Calculations on a free-standing (111) nanofilm (thickness 0.74 nm) of NiAl (space group Pm-3m, no. 221) (9-atomic-layer slab, Al termination on both surfaces, ordered H overlayer adsorbed on the upper one at a coverage of 7.1 atoms/nm²) with PBEsol on rescaled r²SCAN geometries yield a DOS at E_F per conductor atom of 0.361 states/(eV atom).

Calculations on random substitution of aluminum by molybdenum in RuAl (space group Pm-3m, no. 221) (24% of Al sites, equivalent to 11.8 per 100 total lattice sites) with r²SCAN on PBEsol geometries yield a density of states at the Fermi level of 0.33 states/(eV atom).

Calculations on a free-standing (0001) nanofilm (thickness 1.28 nm) of WC (space group P-6m2, no. 187) (9-layer slab, W-terminated on both sides) with PBEsol + non-self-consistent spin-orbit coupling on rescaled r²SCAN geometries yield a density of states at the Fermi level of 0.210 states/(eV atom).

With PBEsol on rescaled r²SCAN geometries, we obtain for an isolated [0001] nanowire with a diameter of 1.22 nm, made of Ru (space group P63/mmc, no. 194) (37 atoms per unit cell) (remark: functionals differ widely on its moments; another spin state competes) a density of states at the Fermi level of 1.51 states/(eV atom).

Calculations on amorphous-phase OsAl (structure obtained by quenching the liquid) with LDA on PBEsol geometries (remark: a learned potential made the glass) yield a N(E_F) of 0.58 states/(eV atom) and an energy above the Pm-3m crystal of 0.309 eV/atom.

Calculations on a free-standing 0.21 nm thick (0001) film of VSi2 (space group P6222) (1 atomic layer) with r2SCAN (remark: magnetic here, unlike the bulk, perhaps spuriously) yield a density of states at the Fermi level of 0.654 states/(eV atom).

With r²SCAN on PBEsol geometries, we obtain for site-exchange disorder in Ni2Al3 (space group P-3m1, no. 164) (long-range order parameter S = 0.00, with 1 fully ordered and 0 fully disordered) (remark: the lattice partly rebuilt itself on relaxing; a cell changed shape, which a film might not allow) a density of states at the Fermi level of 0.36 states/(eV atom) and a ΔE per atom with respect to the ideal crystal of 0.271 eV per atom.

With PBEsol on rescaled r²SCAN geometries, we obtain for a free-standing 0.85 nm diameter [100] nanowire of TiAl (space group P4/mmm) (indices of the four-atom cell, 14 atoms per repeat, as Al7Ti7) a density of states at the Fermi level of 0.594 states/(eV atom).

Calculations on a free-standing (001) nanofilm (thickness 1.18 nm) of NbAs (space group I41md, no. 109) (non-symmetric slab, 8 layers of atoms, niobium-terminated upper face decorated with ordered hydrogen adatoms at an areal density of 8.3 nm⁻²) with PBEsol + non-self-consistent spin-orbit coupling on rescaled r²SCAN geometries (remark: functionals differ widely on its moments) yield a DOS at E_F per conductor atom of 0.613 states/(eV atom).

With PBEsol, we obtain for randomly placed P atoms on Cu sites in Cu (space group Fm-3m) (5.8 per 100 lattice sites) a density of states at the Fermi level of 0.30 states/(eV atom).

With PBEsol + non-self-consistent spin-orbit coupling on rescaled r²SCAN geometries, we obtain for a free-standing 0.83 nm thick (100) film of IrSi (space group Pnma) (9 atomic layers, both faces Si-terminated and cut 1.00 Å above the next Ir layer) a density of states at the Fermi level of 0.578 states/(eV atom).

With RPBE on rescaled r²SCAN geometries, we obtain for an isolated [100] nanowire with a diameter of 1.15 nm, made of RhSi (space group P213, no. 198) (38 atoms per unit cell, composition Rh19Si19) a density of states at the Fermi level of 0.487 states/(eV atom).

With PBEsol, we obtain for amorphous-phase AuAl (structure obtained by quenching the liquid) (remark: a learned potential made the glass) a N(E_F) of 0.29 states/(eV atom) and an energy above the P21/m crystal of 0.113 eV/atom.

With PBEsol, we obtain for amorphous-phase W54Si36N10 (structure obtained by quenching the liquid) (remark: a learned potential made the glass) a N(E_F) of 0.48 states/(eV atom).

With PBEsol on rescaled r²SCAN geometries, we obtain for a free-standing (110) nanofilm (thickness 0.94 nm) of Nb (space group Im-3m, no. 229) (4-atomic-layer-thick film) a density of states at the Fermi level of 1.23 states/(eV atom).

Calculations on a free-standing (111) nanofilm (thickness 0.71 nm) of Al3Sc (space group Pm-3m, no. 221) (3 atomic planes, ordered array of 3.5 Cl adatoms per nm² on the upper surface) with RPBE on rescaled r²SCAN geometries yield a DOS at E_F per conductor atom of 0.526 states/(eV atom).